When In2WPO8 (space group #65) is calculated with PET-MAD-S 1.6 (machine-learned potential), the incompressibility is 221 GPa. We ran DFT (LDA) on Al2YLa (space group #123) (remark: doubtful) and found that its Fermi-surface average of v_F is 4.256 10⁵ m/s.